DFT results

rev-vdW-DF2 predicts that SnWTe4 (space group P-6m2) has a formation energy per atom of 0.0 eV atom⁻¹.